{"formula": "B₆AsP₅(2 1 -1) slab", "sg": "C2, #5", "xc": "r²SCAN", "surface energy [J m-2]": 2.00}
{"formula": "HfTiBC", "sg": "Cmcm", "case": "(010) surface", "xc": "PET-MAD, on structures that it relaxed and DFT didn't", "remark": "on the Ti side of (010), with the saddle 0.44 eV below the gas", "dissociative adsorption barrier of gas-phase NH₃ (MLIP, on MLIP-relaxed structures) [eV]": 0.00}